Calculated properties

We ran DFT-HSE06 on P2Sn (P-42_1m) and found that its magnetic moment is 0.00 μB/atom.